Simulation summary

* MoMg$_6$ intermetallic (Fm$\bar{3}$m): DFT-LDA Poisson's ratio (Hill average) 0.306, longitudinal speed of sound in a polycrystal 5.786 km/s, transverse speed of sound in a polycrystal 3.058 km/s, elastic Debye temperature 367.8 K